Simulation summary

TlSrBr3 (space group Pnma) by HSE06 => calculated electronic band gap 4.63 eV